Relaxed structures from a DFT study of the reaction H2O2* → OOH* + H* on Rh(111) precovered with 3.0 CH2CHCH2 per nm²

They can include metastable forms and reference structures, such as a clean host or a free molecule. Learned potentials proposed many of the starting structures, and made any amorphous part.

A slab (C9H15Rh64), relaxed in rev-vdW-DF2 with the first 32 atoms held:
88
Lattice="10.7803 0 0 -5.3901 9.336 0 0 0 22.5" pbc="T T F"
Rh 0 1.556 6
Rh 2.695 1.556 6
Rh 5.39 1.556 6
Rh 8.085 1.556 6
Rh -1.347 3.89 6
Rh 1.347 3.89 6
Rh 4.043 3.89 6
Rh 6.738 3.89 6
Rh -2.695 6.224 6
Rh 0 6.224 6
Rh 2.695 6.224 6
Rh 5.39 6.224 6
Rh -4.043 8.558 6
Rh -1.348 8.558 6
Rh 1.348 8.558 6
Rh 4.043 8.558 6
Rh 1.347 0.778 8.2
Rh 4.043 0.778 8.2
Rh 6.738 0.778 8.2
Rh 9.433 0.778 8.2
Rh 0 3.112 8.2
Rh 2.695 3.112 8.2
Rh 5.39 3.112 8.2
Rh 8.085 3.112 8.2
Rh -1.347 5.446 8.2
Rh 1.347 5.446 8.2
Rh 4.043 5.446 8.2
Rh 6.738 5.446 8.2
Rh -2.695 7.78 8.2
Rh 0 7.78 8.2
Rh 2.695 7.78 8.2
Rh 5.39 7.78 8.2
Rh -0.006 4.676 10.343
Rh 10.774 0.002 10.393
Rh 1.336 2.332 10.366
Rh 4.032 2.332 10.366
Rh 6.738 2.347 10.371
Rh 9.437 2.325 10.376
Rh 2.693 4.684 10.369
Rh 5.397 4.678 10.365
Rh 8.072 4.676 10.382
Rh -4.045 7.013 10.399
Rh -1.372 6.997 10.383
Rh 1.343 7.012 10.387
Rh 4.045 6.999 10.365
Rh -2.706 9.33 10.367
Rh 0.004 9.323 10.392
Rh 2.683 9.335 10.366
Rh 2.711 1.583 12.512
Rh 5.371 1.578 12.518
Rh 8.059 1.568 12.502
Rh -1.333 3.887 12.499
Rh 1.34 3.913 12.498
Rh 4.029 3.899 12.52
Rh -0.023 6.217 12.503
Rh 5.354 6.243 12.51
Rh -1.371 8.569 12.519
Rh 4.022 8.572 12.499
Rh 6.728 3.882 12.62
Rh 2.674 6.212 12.638
Rh -4.067 8.583 12.638
Rh -0.013 1.589 12.717
Rh -2.694 6.214 12.727
Rh 1.322 8.577 12.724
C 0.899 1.102 14.701
C 6.91 4.17 14.699
C 7.234 5.591 14.736
C 2.434 6.536 14.707
C 2.244 7.98 14.717
C -4.304 8.992 14.7
C -0.356 1.764 14.818
C -2.223 6.106 14.815
C 0.99 8.642 14.831
H 1.805 1.71 14.851
H 6.404 6.276 14.947
H 3.148 8.585 14.879
H 7.711 3.503 15.048
H -1.407 5.404 15.02
H 9.546 1.187 15.126
H -0.367 2.808 15.142
H 5.931 3.91 15.122
H 1.569 5.952 15.052
H 0.113 8.048 15.109
H 5.608 8.423 15.066
H 6.359 0.342 15.182
H 3.377 6.19 15.152
H -2.064 7.108 15.221
H -3.365 8.666 15.165
